r²SCAN on HSE06 geometries run on elemental silicon-I, (Fe_i + Al_Si) complex, charge +1, spin 2, about Cs symmetry, nucleus: Fe with 1 Al at 2.45 Å and 9 Si at 2.47 to 2.90 Å, part of the defect and with the most spin finished: integrated spin magnetization in the atom's Voronoi volume = 2.800 electrons